hexagonal Pd₂SiY (space group P6₃/mmc), (101̄0) slab, 11.0 Å slab by GGA-PBEsol (remark: doubtful) => near-Fermi-level density of states (DOS, window half-width ≈ 0.2 eV) 0.538 states/eV per atom